{"formula": "ordered In0.5Al0.5As0.5Sb0.5 (11-20) surface", "sg": "R3m", "case": "8.6 Å film", "xc": "DFT (PBEsol)", "electron affinity [eV]": 4.08}